First-principles data

With rVV10, we obtain for Mo2SSeTe2 (Cm) (+4.5% shear strain between [100] and [010]) a theoretical smallest direct gap of 0.769 eV.

Calculations on Pb3ZrO5 (I4/mcm) (at 6 GPa) with DFT-PBEsol yield a volume of 15 Å³/atom.

Calculations on cubic diamond (C) (biaxially strained by +1% in the (001) plane) with DFT-PBE yield an energy relative to the unstrained cell of 3.854 meV/atom and a mean in-plane stress, positive in tension of 11.04 GPa.

Calculations on Cu2InGaO4 (P2/m, monoclinic) with DFT-PBEsol yield a bulk modulus of 148 GPa.

With DFT-PBE, we obtain for Mn4O3S3 (R32, rhombohedral) (biaxially strained by -1.5% in the (0001) plane) a magnetic moment of 0.0 μB/atom.

Calculations on Ga2AlAsSb2 (P3m1, trigonal) with DFT-r2SCAN yield a hole mass (harmonic mean over directions) of 0.122 m_e.

Calculations on ordered Sn1.5Ge0.5C (P3m1, trigonal) (at a pressure of 6 GPa) with DFT-PBEsol yield a density of states within about 0.4 eV of the Fermi level of 0.189 states/eV per atom.

Calculations on a 2D sheet of MgAl2H8 with DFT-PBEsol yield a lowest optical phonon at the zone centre (negative if imaginary) of -235.2 cm⁻¹.